| Formula | Space group | Functional | Result |
|---|---|---|---|
| Pd₉Au₂Sb | P4/mmm, no. 123 | DFT-r2SCAN | plasma frequency 3.23 eV; rms Fermi velocity 2.95 ×10⁵ m/s; resistivity times mean free path 16.2 ×10⁻¹⁶ Ω m²; lowest plasma frequency 3.21 eV; highest plasma frequency 3.26 eV; resistivity times mean free path along best axis 14.8 ×10⁻¹⁶ Ω m² |
| Ba₂MgPt₂ | Ibam, no. 72 | DFT-r2SCAN | plasma frequency 2.57 eV; rms Fermi velocity 4.06 ×10⁵ m/s; resistivity times mean free path 32.9 ×10⁻¹⁶ Ω m²; lowest plasma frequency 1.55 eV; highest plasma frequency 3.16 eV; resistivity times mean free path along best axis 23.4 ×10⁻¹⁶ Ω m² |
| ScNiRuAl | F4̄3m, no. 216 | DFT-r2SCAN | plasma frequency 2.60 eV; rms Fermi velocity 4.45 ×10⁵ m/s; resistivity times mean free path 36.3 ×10⁻¹⁶ Ω m² |
| Y₂AuGe | P2₁/m, no. 11 | DFT-r2SCAN | plasma frequency 3.15 eV; rms Fermi velocity 3.62 ×10⁵ m/s; resistivity times mean free path 19.5 ×10⁻¹⁶ Ω m²; lowest plasma frequency 1.98 eV; highest plasma frequency 4.43 eV; resistivity times mean free path along best axis 10.8 ×10⁻¹⁶ Ω m² |
| Ta3Mn8Si | P3m1 | DFT-r2SCAN | plasma frequency 1.20 eV; rms Fermi velocity 0.97 ×10⁵ m/s; resistivity times mean free path 36.4 ×10⁻¹⁶ Ω m²; lowest plasma frequency 1.16 eV; highest plasma frequency 1.22 eV; resistivity times mean free path along best axis 35.8 ×10⁻¹⁶ Ω m² |
| MoCr2MnAl2 | P4mm | DFT-r2SCAN | plasma frequency 2.43 eV; rms Fermi velocity 2.62 ×10⁵ m/s; resistivity times mean free path 23.6 ×10⁻¹⁶ Ω m²; lowest plasma frequency 1.36 eV; highest plasma frequency 2.82 eV; resistivity times mean free path along best axis 17.8 ×10⁻¹⁶ Ω m² |
| Ni₇Ge₄ | P6̄m2, no. 187 | DFT-r2SCAN | plasma frequency 4.82 eV; rms Fermi velocity 4.02 ×10⁵ m/s; resistivity times mean free path 9.82 ×10⁻¹⁶ Ω m²; lowest plasma frequency 3.39 eV; highest plasma frequency 5.40 eV; resistivity times mean free path along best axis 8.15 ×10⁻¹⁶ Ω m² |
| La₂Mg₃Ru₂ | C2/m, no. 12 | DFT-r2SCAN | plasma frequency 2.73 eV; rms Fermi velocity 3.74 ×10⁵ m/s; resistivity times mean free path 27.4 ×10⁻¹⁶ Ω m²; lowest plasma frequency 2.18 eV; highest plasma frequency 3.04 eV; resistivity times mean free path along best axis 22.7 ×10⁻¹⁶ Ω m² |
| ordered Mg₂.₅Zn₀.₅In | I4/mmm, no. 139 | DFT-r2SCAN | plasma frequency 7.54 eV; rms Fermi velocity 11.5 ×10⁵ m/s; resistivity times mean free path 10.4 ×10⁻¹⁶ Ω m²; lowest plasma frequency 6.52 eV; highest plasma frequency 8.01 eV; resistivity times mean free path along best axis 9.42 ×10⁻¹⁶ Ω m² |
| Mg₂Zr₃TaN₆ | C2/m, no. 12 | DFT-r2SCAN | plasma frequency 4.93 eV; rms Fermi velocity 6.12 ×10⁵ m/s; resistivity times mean free path 13.0 ×10⁻¹⁶ Ω m²; lowest plasma frequency 4.53 eV; highest plasma frequency 5.49 eV; resistivity times mean free path along best axis 10.5 ×10⁻¹⁶ Ω m² |
| ScRu₅Ga₆ | Immm, no. 71 | DFT-r2SCAN | plasma frequency 3.58 eV; rms Fermi velocity 4.02 ×10⁵ m/s; resistivity times mean free path 16.3 ×10⁻¹⁶ Ω m²; lowest plasma frequency 2.91 eV; highest plasma frequency 4.60 eV; resistivity times mean free path along best axis 9.99 ×10⁻¹⁶ Ω m² |
| Ti₃AgC | Cmcm, no. 63 | DFT-r2SCAN | plasma frequency 2.87 eV; rms Fermi velocity 2.42 ×10⁵ m/s; resistivity times mean free path 15.1 ×10⁻¹⁶ Ω m²; lowest plasma frequency 2.06 eV; highest plasma frequency 3.44 eV; resistivity times mean free path along best axis 11.0 ×10⁻¹⁶ Ω m² |
| Mg₅In₆Al | Immm, no. 71 | DFT-r2SCAN | plasma frequency 8.13 eV; rms Fermi velocity 12.4 ×10⁵ m/s; resistivity times mean free path 9.60 ×10⁻¹⁶ Ω m²; lowest plasma frequency 7.59 eV; highest plasma frequency 8.48 eV; resistivity times mean free path along best axis 8.89 ×10⁻¹⁶ Ω m² |
| Pt₁₂Cu₃Ga | P4/mmm, no. 123 | DFT-r2SCAN | plasma frequency 4.94 eV; rms Fermi velocity 4.01 ×10⁵ m/s; resistivity times mean free path 9.12 ×10⁻¹⁶ Ω m²; lowest plasma frequency 4.74 eV; highest plasma frequency 5.04 eV; resistivity times mean free path along best axis 8.60 ×10⁻¹⁶ Ω m² |
| La₆Mg₂₃C | Fm3̄m, no. 225 | DFT-r2SCAN | plasma frequency 1.71 eV; rms Fermi velocity 1.85 ×10⁵ m/s; resistivity times mean free path 37.3 ×10⁻¹⁶ Ω m² |
| CaYCu4 | Imm2 | DFT-r2SCAN | plasma frequency 4.37 eV; rms Fermi velocity 4.97 ×10⁵ m/s; resistivity times mean free path 13.8 ×10⁻¹⁶ Ω m²; lowest plasma frequency 3.83 eV; highest plasma frequency 5.23 eV; resistivity times mean free path along best axis 10.5 ×10⁻¹⁶ Ω m² |